Simulation summary

[DFT (r2SCAN)] tetragonal KLiSe [P4/nmm]: specific heat at constant volume at 298 K = 0.555 J/g·K
[r2SCAN+rVV10] rhombohedral potassium tetraselenoantimonate (K3SbSe4) [R3c]: specific heat at constant volume at 298 K = 0.347 J/g·K
[r2SCAN+rVV10] hexagonal magnesium selenide (MgSe) [P63/m]: specific heat at constant volume at 298 K = 0.443 J/g·K
[DFT (r2SCAN)] glaserite-type Cs3NaMo2O8: specific heat at constant volume at 298 K = 0.382 J/g·K
[r2SCAN+U] monoclinic RbMnF4 [P21/c]: specific heat at constant volume at 298 K = 0.595 J/g·K
[DFT (r2SCAN)] rhombohedral InAlO3 [R-3]: specific heat at constant volume at 298 K = 0.474 J/g·K
[r2SCAN+rVV10] rhombohedral Ba2PCl [R-3m]: specific heat at constant volume at 298 K = 0.283 J/g·K
[DFT (r2SCAN)] orthorhombic sodium trithiophosphate (Na3POS3) [Cmc21]: specific heat at constant volume at 298 K = 0.801 J/g·K
[DFT (r2SCAN)] monoclinic Sr2Bi2O5 [P21/m]: specific heat at constant volume at 298 K = 0.285 J/g·K
[DFT (r2SCAN)] monoclinic Zr(C2O4)(OH)2 [C2/c]: specific heat at constant volume at 298 K = 0.714 J/g·K
[r2SCAN+rVV10] orthorhombic Mg2MnSe3 [Imm2]: specific heat at constant volume at 298 K = 0.407 J/g·K
[DFT (r2SCAN)] triclinic Li8TaO6 [P-1]: specific heat at constant volume at 298 K = 0.810 J/g·K
[r2SCAN+U] orthorhombic Mg14CoVO16 [Pmmm]: specific heat at constant volume at 298 K = 0.842 J/g·K
[r2SCAN+rVV10] AsO2 [Pnma]: specific heat at constant volume at 298 K = 0.504 J/g·K
[r2SCAN+rVV10] monoclinic Be2(AsO4)(OH)·2H2O [P21/c]: specific heat at constant volume at 298 K = 0.900 J/g·K
[r2SCAN+U] triclinic ZnVSiO5 [P-1]: specific heat at constant volume at 298 K = 0.614 J/g·K
[DFT (r2SCAN)] SrAg2P4O12 [P4/nbm]: specific heat at constant volume at 298 K = 0.512 J/g·K
[DFT (r2SCAN)] rhombohedral ScIn3S6 [R3]: specific heat at constant volume at 298 K = 0.394 J/g·K
[DFT (r2SCAN)] YSc(BO3)2 [R-3]: specific heat at constant volume at 298 K = 0.633 J/g·K
[DFT (r2SCAN)] orthorhombic ZnBeSe2 [Pna21]: specific heat at constant volume at 298 K = 0.376 J/g·K
[r2SCAN+rVV10] monoclinic RbVP2S7 [C2]: specific heat at constant volume at 298 K = 0.555 J/g·K
[r2SCAN+rVV10] monoclinic AgMgInSe3 [Cm]: specific heat at constant volume at 298 K = 0.293 J/g·K
[r2SCAN+U] Rb2LiFeF6 [Fm-3m]: specific heat at constant volume at 298 K = 0.636 J/g·K
[r2SCAN+U] tetragonal Cs2RbMn2F7 [I4/mmm]: specific heat at constant volume at 298 K = 0.466 J/g·K